{"formula": "O vacancy near the amorphous ZrO₂/amorphous Al₂O₃ interface", "case": "5.4 Å from interface 1 in a-ZrO₂, coordinated by 3 Zr", "xc": "TASK", "remark": "one site in one model; shallow levels aren't counted; a lower structure may be missing", "most stable defect charge state with the Fermi energy at the amorphous ZrO₂ valence-band edge [e]": 2, "most stable charge state when E_F lies at the CBM of a-ZrO₂ [e]": 0.00}